Simulation summary

At the DFT-r2SCAN level, Ta2Nb2C3 (C2/m, #12) shows a DOS(EF) of 0.39 per eV per atom.
According to DFT-r2SCAN, NaGdAs2O7 (C2, #5) has a magnitude of the Gd quadrupole coupling constant of 187 MHz, a Gd NQR frequency ν_NQR (highest line) of 94.7 MHz, a Vzz at the As nucleus of 13.3 ×10²¹ V/m², an EFG asymmetry (As) of 0.09, a magnitude of the As quadrupole coupling constant of 99.9 MHz and an As NQR frequency ν_NQR (highest line) of 50.0 MHz.
According to DFT-r2SCAN, zinc metasilicate (Ibam, #72) has a Vzz at the Zn nucleus of 6.56 ×10²¹ V/m², an EFG asymmetry (Zn) of 0.36, a magnitude of the Zn quadrupole coupling constant of 19.4 MHz, a Zn NQR frequency ν_NQR (highest line) of 5.67 MHz, a Vzz at the Si nucleus of -1.74 ×10²¹ V/m² and an EFG asymmetry (Si) of 0.54.
According to r2SCAN+rVV10, CsTlBr3 (R-3, #148) has an electron effective mass for density of states calculations of 0.67 m0, an electron effective density of states (Nc) at 300 K of 1.4e+19 cm⁻³, a spacing of the two lowest CBs of 3.98 eV, a hole effective mass of 0.66 m0, a valence-band density-of-states effective mass of 3.6 m0 and a VB effective density of states at 300 K of 1.7e+20 cm⁻³.
According to DFT-r2SCAN, Fe3Te4 (R-3, #148) has a magnetic moment at the Fe site of 2.68 Bohr magnetons.
At the r2SCAN shifted to the HSE06 gap+SOC level, RbGaPo2 (I4/mcm, #140) shows a RI at 589 nm (polarization ⊥ c) of 2.78 and a n (E ∥ c, λ = 589 nm) of 3.72.
According to DFT-r2SCAN, AgPN2 (I-42d, #122) has a pressure coefficient of the band gap dE_g/dP of 20.9 meV/GPa, a theoretical V(dE_g/dV) of -4.14 eV, a theoretical direct band gap deformation potential ∂Eg,dir/∂ln V of -4.73 eV and a modulus of hydrostatic compression of 198 GPa.
At the DFT-r2SCAN level, NbSBr (F-43m, #216) shows a valence band edge splitting ΔEv between spin channels of 0.36 eV and an energy of the other spin channel's band edge above the conduction band minimum of 0.22 eV.